First-principles data

formula, case, method, remark, result
N atom in an interstitial site of the asymmetric 70° (10 -6 -4 1)/(8 -6 -2 -9) GB in hcp Ru, "site 92 of 130, sorted from most to least stable with an ML potential, 0.99 solute atoms nm⁻²", r2SCAN + Landauer transport, this method missed its lab check on pure metals' clean boundaries, ΔγGB (specific resistance change from the clean GB) 0.088 fΩ m²; specific resistance (resistance × area) 0.848 fΩ m²; ⟨R⟩ for electrons impinging from the (10 -6 -4 1) grain 54.5 %; ⟨R⟩ for electrons impinging from the (8 -6 -2 -9) grain 60.0 %; area-normalized Landauer conductance 0.6749 ×10¹⁵ S/m²
chlorine-containing Σ = 3 (110) twist boundary in body-centred cubic Mo, "substitutional solute on the Mo site, 1.19 atoms nm⁻²", r2SCAN + Landauer transport, this method missed its lab check on pure metals' clean boundaries; may not be converged, ΔγGB (specific resistance change from the clean GB) 0.215 fΩ m²; specific resistance (resistance × area) 0.975 fΩ m²; mean electron reflection probability 53.0 %; area-normalized Landauer conductance 0.5435 ×10¹⁵ S/m²